r²SCAN run on Sc3Al8Ge (space group No. 47), (010) surface finished: surface formation energy = 1.2 J m-2
r2SCAN, from the Fermi surface run on rock-salt ThN (space group Fm-3m) finished: average plasma frequency = 6.70 eV
r2SCAN+DMFT at 600 K with a fixed double counting run on CoSn-type iron monostannide, double counting: fixed, bands: r2scan, kelvin: 600 finished: change in resistivity ρ on lowering the assumed scattering rate from Γ to Γ/10 = 13 %, κe(600 K) from paramagnetic DMFT = 9.0 W m⁻¹ K⁻¹
r²SCAN run on MnCo6As4 (space group P-6m2) finished: mass per unit volume = 8.46 g/cm3, energy above the convex hull of competing phases = 78 meV atom⁻¹, atomization energy per atom = 4.04 eV atom⁻¹, electronic density of states at the Fermi level N(EF) = 0.42 per eV per atom
Boltzmann transport with scattering in proportion to the density of states (r2SCAN's bands fitted to HSE06's, with spin-orbit coupling) run on Cd2Ni3O8 (space group No. 12), temperature: 600, bands: hse06, doping: 21 finished: thermoelectric power for 10²¹ electrons/cm³ at 600 K assuming a relaxation time inversely proportional to the density of states = -136 μV/K, S (p-type, 10²¹ cm⁻³, 600 K, 1/τ ∝ DOS) = 148 μV/K
r2SCAN+rVV10 run on K3Cu3SeS2 (space group No. 63) finished: magnetic moment per atom = 0.0 μB per atom
r²SCAN run on Ti2CN (space group No. 166) finished: E_form = -1.5 eV atom⁻¹
r2SCAN with the gap of HSE06, with independent particles run on zinc-blende manganese telluride finished: k_film(193 nm) = 1.39, film refractive index at 193 nm = 2.44
PBEsol run on β-MoB (space group Cmcm) finished: mass per unit volume = 8.72 g/cm3, energy above the convex hull of competing phases = 12 meV atom⁻¹, electronic density of states at the Fermi level N(EF) = 0.45 per eV per atom [measured: density 8.5 g/cm³ (β, orthorhombic)]
r2SCAN, from the Fermi surface run on Mn2PdAl2B2 (space group No. 65) finished: average plasma frequency = 3.54 eV
r²SCAN run on ZnTi2N3 (space group No. 160) finished: G = 107 GPa, Young's modulus = 279 GPa
a fit to the RPA's screening (on r2SCAN's bands) run on GeOsSe (space group No. 31) finished: inverse screening length = 1.41 Å⁻¹
r2SCAN+rVV10 run on MgCdSn2P4 (space group No. 82), (312) surface (remark: may be polar) finished: surface formation energy = 1.0 J m-2
r2SCAN+rVV10 run on InSnSiAs (space group No. 160), (01-18) surface finished: surface formation energy = 0.9 J m-2
Boltzmann transport with scattering in proportion to the density of states (r2SCAN's bands fitted to HSE06's, with spin-orbit coupling) run on Pb5Bi4Sn2Te11Se2 (space group No. 2), temperature: 600, bands: hse06, doping: 19 finished: Seebeck coefficient α at 600 K for 10¹⁹ cm⁻³ electron doping with relaxation time τ ∝ 1/DOS = -232 μV/K, thermopower at 600 K for 10¹⁹ cm⁻³ hole doping with a scattering rate proportional to the density of states = 75 μV/K
r²SCAN run on Cu2NiV2O8 (space group P21/c) finished: E_form = -1.8 eV atom⁻¹